DFT results

formula & system & method & remark & E_rel (rutile reference) [meV per formula unit] \\
\hline
anatase cell of 8 TiO2 units in which aluminum replaces 2 of the titanium atoms and 1 oxygen atom is missing & one quasi-random structure, cell and atomic positions fully optimized & HSE06 on r2SCAN+rVV10 geometries & the same calculation in r2SCAN+rVV10 missed its lab check; the anatase cell is partly reconstructed; these methods wrongly put other TiO2 phases below rutile & -67.7 \\